Calculated properties

Task: estimate the r2SCAN+rVV10 result for a freestanding anatase (I41/amd) TiO$_{2}$ (100) slab with 8 cation layers (2×1 slab model with a 72 Å² cross section, 7 HF added to each of its two faces) (remark: not checked against measurements; these methods wrongly put other TiO2 phases below rutile).
Answer: energy relative to the bulk rutile (P42/mnm) phase and free HF at 0 K -265.0 meV per cation and energy of the crystal that it was cut from relative to the bulk rutile (P42/mnm) phase -4.3 meV per cation